{"formula": "rhombohedral ordered Mg0.8Cd0.2Te", "sg": "R3m, #160", "case": "neutral Te vacancy (site 2 of 5), 30-atom supercell, referenced to the pure elements", "xc": "HSE", "E_f [eV]": 4.03}